DFT results

Formula	Space group	System	Functional	γ<sub>surf</sub> [J m-2]
tetragonal Li<sub>2</sub>SrSnTe<sub>4</sub>	I-42m, tetragonal	(001) surface plane	r²SCAN+rVV10	0.4
Fe3Ni6Ga	P21/m	(101) surface	DFT (r2SCAN)	2.3
MoPt2-type WPt<sub>2</sub>	-	(013) surface plane	DFT (r2SCAN)	2.5
GaAlSb2	I-42d	(101) surface	r²SCAN+rVV10	0.8